HSE06 hybrid DFT gives interstitial Zn near the interface of amorphous HfO2 on amorphous InGaZn4O7 (5.9 Å into the amorphous HfO2 from interface 1, bonded to 5 O at charge +2) (remark: one site in one model; shallow levels aren't counted; includes a wider rearrangement of the stack) a q for E_VBM ≤ EF ≤ E_CBM in a-InGaZn4O7 of 2 e.